Simulation summary

## C5 Hf2 Si3 (R3m)
MACE-MPA-0 (machine-learned potential) results
average volume per atom: 12.7 Å³/atom